Simulation summary

SnGe<sub>9</sub> [I-4m2], Al<sub>Sn</sub>, substitution level 1/5 | GFN1-xTB (tight binding) | density of states within about 0.4 eV of the Fermi energy 0.123 states/eV per atom